Sr<sub>4</sub>Au<sub>3</sub>Bi intermetallic (space group I4/mmm, no. 139), Pd substituting for Au (site 1 of 2), 1 out of 15
functional: HSE06
substitutional energy: 0.29 eV

Pt<sub>2</sub>Al intermetallic (space group Pnma, no. 62), Zn substituting for Al, 1 out of 8
functional: r²SCAN
substitutional energy: 1.33 eV

ordered In<sub>0.25</sub>Ga<sub>0.75</sub>N (space group R3m, no. 160), Zn substituting for In, 1 out of 4
functional: HSE06
remark: doubtful: it includes the strain energy of another functional's geometry
substitutional energy: 1.04 eV

Y<sub>3</sub>GaN (yttrium gallium nitride) (space group R-3m, no. 166), Al substituting for Ga, 1 out of 7
functional: r2SCAN+rVV10
substitutional energy: 0.35 eV